Computed values

At the r²SCAN level, CsKScInO4 [P-1] (remark: doubtful) shows a hole mass (harmonic mean over directions) of 1.192 m_e.